Within r²SCAN, Al1 Ir1 Ni1 Zr1 (F-43m) is found to have a net magnetization of 0.00 Bohr magnetons per atom.
CeTe (Pm-3m) was studied in r2SCAN+rVV10, where its net magnetization equals 0.94 Bohr magnetons per atom.
Within r2SCAN+rVV10, Tl3Mg2USe6 (C2/m) is found to have a net magnetization of 0.00 Bohr magnetons per atom.
KCeNiS3 (Cmcm) was studied in r²SCAN, where its net magnetization equals 0.17 Bohr magnetons per atom.